Calculated properties

[PBE] spinel MgGa₂O₄: V/N = 11 Å^3/atom
[PBE] NaLiBi2O6 (space group Cmmm): V/N = 14 Å^3/atom
[WC] Sr₂HfPbO₆ (space group I4/m): V/N = 14 Å^3/atom
[rigid-ion Morse (force field)] Ba₂ZrSnO₆ (space group P4/mmm), -2.4% biaxial strain parallel to (001): V/N = 14 Å^3/atom